{"formula": "triclinic Ti2PdS6", "sg": "P-1", "xc": "rVV10", "remark": "doubtful", "harmonic mean of the directional hole effective masses [m₀]": 1.028}
{"formula": "monoclinic HfSi3Ge3C7", "sg": "Cm", "xc": "GGA-PBEsol", "remark": "doubtful", "harmonic mean of the directional hole effective masses [m₀]": 0.589}
{"formula": "tetragonal ZrTi2Pd4Sb4", "sg": "I-42m", "xc": "GGA-PBEsol", "remark": "doubtful", "harmonic mean of the directional hole effective masses [m₀]": 0.814}
{"formula": "orthorhombic Bi3Sb5O4S8", "sg": "Imm2", "xc": "r²SCAN+D4", "remark": "doubtful: the gap is so narrow that the bands may be inverted", "harmonic mean of the directional hole effective masses [m₀]": 0.089}
{"formula": "monoclinic Sr3MgC8", "sg": "Cm", "xc": "GGA-PBEsol", "remark": "doubtful", "harmonic mean of the directional hole effective masses [m₀]": 6.749}
{"formula": "monoclinic CaGaI3", "sg": "C2/m", "xc": "GLLB-SC", "harmonic mean of the directional hole effective masses [m₀]": 1.023}
{"formula": "orthorhombic Cs2AgNbS4", "sg": "Fddd", "xc": "r²SCAN", "harmonic mean of the directional hole effective masses [m₀]": 1.724}
{"formula": "rhombohedral BiSbSe2Te", "sg": "R3m", "case": "free-standing 2D crystal, 1 layer", "xc": "r²SCAN+D3(BJ)", "harmonic mean of the directional hole effective masses [m₀]": 0.486}